Calculated properties

When interstitial Pt in ScAl7N8 (space group Cm) (an ordered alloy) is calculated with DFT (r2SCAN) (remark: this charge state isn't settled), the nearest-neighbor Pt-N distance (charge state +4) is 2.03 Å, the nearest-neighbor Pt-N distance (charge state +1) is 1.90 Å, the nearest-neighbor Pt-N distance (charge state 0) is 2.00 Å and the nearest-neighbor Pt-N distance (charge state -2) is 2.15 Å.
When vacancy-assisted Sc migration in iridium dioxide (IrO2) (space group P4_2/mnm, tetragonal) (replacing iridium, with an iridium-site vacancy as its partner) is calculated with DFT (r2SCAN) (remark: not checked against measurements), the Eb(solute–vacancy), with Eb > 0 for attraction is 0.02 eV.
We ran harmonic transition-state theory on RPBE//rev-vdW-DF2 on the reaction Ti(CH3CH(CH3)O)2* → TiO(CH3CH(CH3)O)* + CH3CHCH3* on N/Ti-terminated TiN(100) (remark: the barrier may be too low, as DFT didn't follow the whole path) and found that its 200 °C forward rate constant, log10(k/s⁻¹) is 0.9, its 300 °C forward rate constant, log10(k/s⁻¹) is 3.1, its 400 °C forward rate constant, log10(k/s⁻¹) is 4.7 and its log10 of the site-normalized backward rate constant in s⁻¹ at unit coverages, 300 °C is 0.1.
When an ordered monolayer of the phosphonic acid C18H39O3P (R-PO(OH)2 → RPO3H* + ½ H2, R = octadecyl) on clean W(110) single-crystal surface (2-molecule cell, 4.04 molecules/nm²) is calculated with r2SCAN+rVV10 on rev-vdW-DF2 geometries (remark: not checked against measurements), the ΔE_rxn per molecule (vs uncoated surface + gas, negative if favourable) is -4.38 eV and the work function Φ of the uncoated substrate is 5.02 eV.
When a Zn atom (bonded to 4 O; 3.03 Å from the defect) at interstitial H (charge -1; as H on metal; nearest metals Zn at 1.6 Å, Zn at 1.7 Å, Ga at 2.7 Å, Zn at 3.0 Å and Ga at 3.5 Å) in amorphous GaZnO_x (Ga/Zn = 1/2) is calculated with HSE06 on r2SCAN geometries (remark: such values missed their lab check; a learned potential made the glass; usually not the lowest form at this charge; includes a lasting rearrangement of the glass), the ⁶⁷Zn NQCC (C_Q) is -23.1 MHz.
We ran DFT (r2SCAN) on an O atom (bonded to 1 In, 1 Ga and 1 Zn; 3.26 Å from the defect) at an O vacancy holding two H (charge 0; as two H on metals; the missing O was bonded to 2 Ga and 2 Zn; nearest metals Zn at 1.9 Å, Ga at 2.0 Å, Ga at 2.1 Å, Zn at 2.4 Å and Zn at 3.4 Å) in non-crystalline In–Ga–Zn oxide with [In]:[Ga]:[Zn] = 1:3:2 (remark: not checked against measurements; a learned potential made the glass; with the core hole its sign may differ) and found that its initial-state O 1s binding energy relative to the average for oxygen in the defect-free film is -0.13 eV and its initial-state ΔBE(O 1s) vs. the same atom without the defect is -0.05 eV.
When an In atom (bonded to 5 O; 3.31 Å from the defect) at interstitial H (charge -1; as H on metal; nearest metals Zn at 1.7 Å, In at 2.0 Å, Zn at 2.5 Å, Zn at 3.2 Å and In at 3.3 Å) in amorphous InZnO_x (In/Zn = 5/1) is calculated with LAK on r2SCAN geometries (remark: such values missed their lab check, which had only other elements; a learned potential made the glass; usually not the lowest form at this charge), the C_Q (e²qQ/h) of ¹¹⁵In is 110 MHz.
When the As-F pair (As on Si's site and F off-centre on a vacant Si site) in NiSi (space group Pnma) (MnP type structure, 96-site supercell, 2.76 Å apart, on lattice sites 3.16 Å apart, sharing 2 host neighbours, F beside 3 Ni) is calculated with PBEsol on rescaled r2SCAN geometries (remark: not checked against measurements; may include binding to the vacancy beside F; the interaction reaches far, so further shells and periodic images may matter), the binding energy of the complex (positive if association is favoured) is 0.160 eV.
When a surface Ge atom (bonded to 3 Ge, and to N of the adsorbate; 0.6 Å below the adsorbate-free surface's top heavy atom; one of 2 alike) beside intact adsorbed SiH(NMe2)3 on clean Ge(100)-p(2×2) surface with asymmetric dimers (adsorbed at an areal density of 0.78/nm²) is calculated with HSE06 ΔSCF on r2SCAN+rVV10 geometries (remark: its lab check passed, but had no case like this; a 3p hole stands in for the 3d one), the Ge 3d5/2 core-level binding energy (CLBE, from the surface's pre-adsorption vacuum level, aligned to one measured peak) is 34.37 eV and the Ge 3d5/2 BE shift from the substrate signal is 0.55 eV.
When gas-phase H2 activation by Ir(CH2CHCH2)(CO)3 through oxidative addition to yield IrH2(CH2CHCH2)(CO)3 is calculated with PW6B95-D3(BJ)//ωB97X-D3(BJ) (remark: the same calculation in ωB97M-V missed its lab check on transition metals' reaction enthalpies), the enthalpy of reaction at 298 K is 0.0 kJ mol⁻¹.
We ran DLPNO-CCSD(T)/CBS//B3LYP-D4 plus ωB97M-V/SMD solvation on the aqueous cleavage of the Si-O bond of Si(CH3)3-OH (a cluster model of a low-k organosilicate) by OH⁻ (associative pathway, 3 additional explicit waters, etchant concentration 1 mol/L) (remark: this method missed its lab check) and found that its activation free energy at 25 °C (largest rise from the reactants or any earlier minimum) is 79.0 kJ mol⁻¹ and its log10 k (Eyring, per bond, k in s⁻¹, 25 °C, 1 M etchant) is -1.0.
When an Ir dopant on a Hf site in hafnia (HfO2) (space group P4_2/nmc, tetragonal) is calculated with r2SCAN with HSE06 band edges (remark: spin-orbit coupling matters here, and is left out; less sure for a partly filled d or f shell; the host's gap may be too narrow), the ε(+/2+) − Ev is 1.83 eV, the Ec − ε(+/2+) is 4.54 eV, the ε(0/+) − Ev is 2.22 eV, the Ec − ε(0/+) is 4.14 eV, the ε(-/0) − Ev is 3.11 eV and the Ec − ε(-/0) is 3.26 eV.